Calculated properties

Q: What does optB86b-vdW give for ThB6 (Pm-3m) (-1.6% biaxial strain in the (001) plane)?
A: The DOS near E$_{F}$ (about ±0.2 eV) is 0.220 states/eV per atom.